We ran r2SCAN with half a core hole on an O atom (neighbours Ga at 1.86 Å (which has 4 O), Zn at 1.93 Å (4 O), In at 2.05 Å (5 O)) in low-density amorphous InGaZnO4 (5.53 g/cm³) (quenched, defect-free, sample ID 3, 1 eV broadening applied, energy calibrant: measured ZnO peak) (remark: not checked against measurements; a learned potential made the glass) and found that its O K-edge XAS peak cross-section (1st of 2 peaks) is 0.99 Mb and its O K-edge XANES peak height (absolute cross section, 2nd of 2 peaks) is 0.49 Mb. We ran r2SCAN with half a core hole on an O atom (neighbours Ga at 1.85 Å (which has 4 O), In at 2.10 Å (6 O), In at 2.18 Å (6 O)) in amorphous In-Ga-Zn oxide (In:Ga:Zn = 10:1:1) (defect-free, quenched sample 2, 1 eV broadening, energy scale calibrated to ZnO's measured peak) (remark: not checked against measurements; a learned potential made the glass) and found that its O K-edge XAS peak cross-section (1st of 3 peaks) is 0.91 Mb, its O K-edge XANES peak height (absolute cross section, 2nd of 3 peaks) is 1.10 Mb and its oxygen K-edge X-ray absorption cross section at peak 3 of 3 is 0.72 Mb. We ran LAK with a full core hole on r2SCAN geometries on an O atom (neighbours In at 2.08 Å (which has 5 O), In at 2.11 Å (6 O), In at 2.15 Å (5 O)) in amorphous InGaZnO_x (In/Ga/Zn molar ratio 4/2/3) (quenched, defect-free, sample ID 2, 1 eV broadening applied, energy calibrant: measured ZnO peak) (remark: not checked against measurements; a learned potential made the glass) and found that its O K-edge XAS peak cross-section (1st of 4 peaks) is 1.09 Mb, its O K-edge XANES peak height (absolute cross section, 2nd of 4 peaks) is 0.60 Mb, its oxygen K-edge X-ray absorption cross section at peak 3 of 4 is 0.65 Mb and its maximum cross-section of the 4th of 4 peaks in the O K-edge absorption spectrum is 0.45 Mb. When an O atom (neighbours Zn at 1.94 Å (which has 4 O), In at 2.01 Å (5 O), In at 2.10 Å (6 O), Zn at 2.19 Å (4 O); 2.2 Å from the defect) at an O vacancy (charge +2; the missing O was bonded to 2 In, 1 Ga and 1 Zn; nearest metals Zn at 2.1 Å, In at 2.4 Å, Ga at 2.5 Å, In at 2.7 Å and Zn at 3.3 Å) in amorphous InGaZnO_x (In/Ga/Zn molar ratio 3/1/1) (broadened by 1 eV, energy scale aligned to the experimental peak of ZnO) is calculated with r2SCAN with half a core hole (remark: not checked against measurements; a learned potential made the glass; includes a lasting rearrangement of the glass), the O K-edge XAS peak cross-section (1st of 3 peaks) is 1.11 Mb, the O K-edge XANES peak height (absolute cross section, 2nd of 3 peaks) is 0.81 Mb and the oxygen K-edge X-ray absorption cross section at peak 3 of 3 is 0.79 Mb.